## HfSnSe3Te in #8
PBE+D3(BJ) results
unit-cell parameter a: 14.18 Å
b-axis lattice constant: 3.741 Å
length of lattice vector c: 6.896 Å
ρ: 6.832 g/cc
mean nearest-neighbour distance: 2.720 Å
β (conventional cell): 118.4 °